HfO2 (Pca21), Mg on Hf's site next to Mg on Hf's site, charge -1, spin 1/2, about C1 symmetry, nucleus: Hf with 7 O at 2.06 to 2.28 Å, 4.14 Å from the atom with the most spin by PBEsol on HSE06 geometries (remark: this charge is never the stable one; the electron may be partly the host's own) => Voronoi atomic spin population ρ 0.001 electrons